First-principles data

DFT (r2SCAN) run on amorphous InGaZnO4, O atom (bonded to 2 Ga and 1 Zn at 1.85 to 2.11 Å), melt-quench model no. 3, without defects (remark: such values missed their lab check; a learned potential made the glass) finished: ¹⁷O quadrupolar coupling constant C_Q = 4.94 MHz, quadrupolar asymmetry parameter ηQ = 0.55